Simulation summary

Li2SrThF8 (I-4, No. 82)
functional: r²SCAN
hole mass (in the ab plane): 14 m_e
hole mass (along c): 20 m_e

AgScSi2O6 (C2/c)
functional: r²SCAN
energy above hull: 6 meV/atom
cohesive energy: 6.14 eV/atom
density: 4.33 g/cm³

Nb4AlB (P4/mcc, No. 124)
functional: r²SCAN
colour CIELAB (L*): 81
colour CIELAB (a*): 0.00
colour CIELAB (b*): 2
colour CIELAB (C*): 2

FeNi12Al3 (P4/mmm, No. 123)
functional: r²SCAN
field gradient Vzz (Fe): 0.51 ×10²¹ V/m²
field gradient's asymmetry (Fe): 0.00

La4Ce3TbN8 (R-3m, No. 166)
functional: r²SCAN
volume: 17.1 Å³ per atom

Ba2InSbTe5 (Pnma, No. 62)
functional: r²SCAN+rVV10 shifted to the HSE06 gap
refractive index at long wavelengths: 3.22
electronic permittivity: 10.4
refractive index at 589 nm: 3.88
birefringence at long wavelengths: 0.439
birefringence at 589 nm: 0.842
onset of direct absorption at 1 per μm: 1.57 eV

Rb2PaPu2Se6 (C2/m, No. 12)
functional: r²SCAN+rVV10
sizes of spin moments (with spin-orbit coupling, Pa): 0.85 μB
sizes of spin moments (with spin-orbit coupling, Pu): 4.65 μB

Ca8Al (I4/mmm, No. 139)
functional: r²SCAN
states at the Fermi level: 0.70 per eV per atom